{"compound": "HCOOH* dissociation into HCO* and OH* on Mo(111)", "method": "r2SCAN+rVV10//rev-vdW-DF2", "remark": "not checked against measurements", "energy change of the surface reaction, each species adsorbed on its own [eV]": -0.86}
{"compound": "Ru5Mg2B4", "space_group": "Pbam", "system": "after r2SCAN structural relaxation, unit cell with c < a < b", "method": "r2SCAN + spin-orbit coupling", "ρ₀λ product along a (constant mean free path approximation) [×10⁻¹⁶ Ω m²]": 33.2, "product of bulk resistivity and electron mean free path for current along b, with constant mean free path [×10⁻¹⁶ Ω m²]": 20.3, "c-axis ρ₀λ figure of merit in the constant-mean-free-path approximation [×10⁻¹⁶ Ω m²]": 11.3, "constant-mean-free-path ρλ (harmonic mean over the three principal axes) [×10⁻¹⁶ Ω m²]": 17.9}
{"compound": "gas-phase reaction ReCp(CO)2(NMe3) → ReCp(CO)(NMe3) + CO", "method": "PBE0-D3(BJ)", "remark": "not checked against measurements", "bond dissociation enthalpy at 298 K [kJ/mol]": 291.6, "entropy of reaction at 298 K and 1 bar [J/(mol K)]": 175}
{"compound": "hydroxylated monoclinic HfO2(-111) surface (2.3 terminal OH/nm², 2.3 bridging OH/nm²)", "system": "surface O atom (bonded to 3 Hf, and to Hf of the adsorbate; 1.1 Å below the adsorbate-free surface's top heavy atom) beside the adsorbed product of the step O-H* + HfCp(NMe2)3 → O-Hf(C5H5)(NMe2)2* + HNMe2, adsorbate coverage of 0.76 per nm²", "method": "r2SCAN on r2SCAN+rVV10 geometries", "remark": "the product may have lower forms", "O Bader charge (ground state) [e]": -1.36, "Q_Bader of O (final state, incl. core-hole charge) [e]": -0.83}
{"compound": "amorphous Al2O3 with 7.2 OH/nm²", "system": "inhibitor layer of butylamine (bound by BuNH2 + OH* → C4H10N* + H2O), lateral cell area: 1.11 nm²", "method": "rev-vdW-DF2//r2SCAN+rVV10", "remark": "r2SCAN+rVV10 missed its lab check on layers' densities and losses; one patch of a glass that a learned potential made; some protons have moved; the slab has a lower form", "differential adsorption reaction energy per molecule, 0 → 0.9 molecules/nm² (negative = exothermic) [eV]": 0.01, "differential adsorption reaction energy per molecule, 0.9 → 1.8 molecules/nm² (negative = exothermic) [eV]": -0.24, "differential adsorption reaction energy per molecule, 1.8 → 2.7 molecules/nm² (negative = exothermic) [eV]": 0.26}
{"compound": "(10-10) surface of fluorinated wurtzite-type ZnO, 11.9 F atoms/nm²", "system": "ligand transfer F* + Ga(CH3)3 → CH3* + GaF(CH3)2, which hands CH3 to a top Zn atom (originally bonded to 4 F and 1 O), lateral cell area of 1.34 nm²", "method": "transition-state theory on HSE06-D3(BJ)//r2SCAN+rVV10", "remark": "r2SCAN+rVV10 missed its lab check on barriers; a higher saddle may lie on the way; a lower path may exist; the barrier may be largely the molecule's release from another site; the products lie above the transition state; the surface is metastable, as it has a lower form", "common logarithm of the elementary-step rate constant in s⁻¹ at 150 °C, referenced to the adsorbed state": 9.1, "common logarithm of the elementary-step rate constant in s⁻¹ at 250 °C, referenced to the adsorbed state": 9.7, "common logarithm of the elementary-step rate constant in s⁻¹ at 350 °C, referenced to the adsorbed state": 10.1}
{"compound": "thermal ALD of CoAl on Al/Co-terminated CoAl(110) from Co(Me-amd)2, then Al(CH3)2Cl, then H2", "system": "doses: 10 Pa for 2 s then 100 Pa for 10 s then 100 Pa for 10 s, with 5 s purges, Me-amd: N,N'-dimethylacetamidinate", "method": "a mean-field microkinetic model on rev-vdW-DF2 (worse than guessing on published processes)", "remark": "this model missed its lab check; the model has no sink for the precursor's carbon, so any that stays limits growth; no growth of CoAl, with solid AlN favoured; that may be false, as this functional puts deposition too far uphill; not yet steady", "net Al loading per cycle at T = 100 °C [atoms/nm²]": 0.034, "net Co loading per cycle at T = 100 °C [atoms/nm²]": 0.034}
{"compound": "dried a-SiO2 with strained, exposed Si atoms and 1.4 free OH groups per nm²", "system": "Cl atom (bonded to Hf; one of 4 alike) of intact adsorbed HfCl4, adsorbate coverage of 0.69 per nm²", "method": "PBEsol ΔSCF on r2SCAN+rVV10 geometries", "remark": "not checked against measurements; one small patch, and a learned potential made the glass; the surface is metastable, as it has a lower form; at best metastable, as a reacted form is lower", "ΔBE(Cl 2p3/2) vs. Cl bonded to Hf in HfCl4(g) [eV]": -1.17}
{"compound": "HCOOH adsorbed on bare rutile SnO2(110)", "system": "coverage 0.78 per nm², intact", "method": "RPBE-D3//r2SCAN+rVV10", "remark": "depends on the slab's thickness; at best metastable, as a reacted form is lower in r2SCAN+rVV10", "adsorbate binding energy Eb (more negative = stronger binding) [eV]": -0.99}
{"compound": "single gas-phase pair of neutral Mg and Ba atoms", "system": "lowest-energy electronic solution found, vs. two non-interacting atoms", "method": "scalar-relativistic LDA", "remark": "not checked against measurements", "interatomic potential energy U(r) at r = 0.2 Å [eV]": 11511.5, "interatomic potential energy U(r) at r = 0.25 Å [eV]": 7104.2, "interatomic potential energy U(r) at r = 0.3 Å [eV]": 4726.3, "interatomic potential energy U(r) at r = 0.35 Å [eV]": 3259.5, "interatomic potential energy U(r) at r = 0.4 Å [eV]": 2291.7, "interatomic potential energy U(r) at r = 0.45 Å [eV]": 1656.6}
{"compound": "reaction Ru(CH3)Cp(CO)2(g) + 6 NH3(g) → Ru(s) + 6 HCN(g) + 2 CO(g) + 10 H2(g)", "method": "ωB97M(2) with measured sublimation enthalpies", "remark": "the same calculation in ωB97M-V missed its lab check", "ΔH_rxn(298 K) [eV]": 11.50}
{"compound": "bare Si(100), with buckled dimers (p(2×2))", "system": "Si atom (in SiH3; bonded to 3 H, and to Si of the surface) of reacted SiH3Cl (split into SiH3 (on Si) and Cl (on Si)), coverage 0.85 per nm²", "method": "PBEsol ΔSCF on r2SCAN+rVV10 geometries", "remark": "not checked against measurements; other products may be lower", "Si 2p3/2 core-electron binding energy shift (ΔCEBE) relative to Si attached to 3 H and Cl in an isolated SiH3Cl molecule [eV]": -2.89}
{"compound": "CdTe", "space_group": "F-43m", "system": "slip by 1/6[11-2] on (111), in the glide set, with 2×10²⁰ free electrons per cm³", "method": "HSE06 on r2SCAN geometries", "remark": "not checked against measurements", "unstable stacking fault energy γ_usf with relaxation only normal to the slip plane [mJ/m²]": 492, "generalized stacking fault energy (GSFE) at the end of the slip path, relaxed only normal to the fault plane [mJ/m²]": 10.6}
{"compound": "the reaction cyclo[C(CHCH2)CHCHCHCH]* + O* → cyclo[C(CHCH)CHCHCHCH]* + OH* on Ni(111)", "method": "RPBE//rev-vdW-DF2", "remark": "not checked against measurements", "energy change of the surface reaction, each species adsorbed on its own [eV]": 0.27}
{"compound": "AlPd", "space_group": "P2_13", "system": "off-stoichiometric, +0.2 at.% Al", "method": "r2SCAN + transition-state theory with r2SCAN vibrations", "remark": "this method missed its lab check on diffusion in compounds", "local Arrhenius slope at 300 °C, as an activation energy, of the net-transport (not tracer) diffusivity of Pd [eV]": 2.85, "lg D of Pd at 100 °C, mass-transport diffusivity rather than tracer diffusivity, D in cm² s⁻¹": -40.4, "lg D of Pd at 300 °C, mass-transport diffusivity rather than tracer diffusivity, D in cm² s⁻¹": -26.9, "lg D of Pd at 400 °C, mass-transport diffusivity rather than tracer diffusivity, D in cm² s⁻¹": -23.2, "pre-exponential term D0 of Pd diffusion (net transport, not tracer) [cm²/s]": 0.01, "activation volume describing the pressure dependence of the net-transport, non-tracer diffusivity of Pd [atomic volumes]": 1.02}
{"compound": "wurtzite AlN with 12.5% Sr and 12.5% Ti on the cation sublattice", "system": "fully relaxed Al36Sr6Ti6N48 supercell, one special quasi-random structure", "method": "HSE06", "stiffened longitudinal acoustic velocity along c [km/s]": 8.96}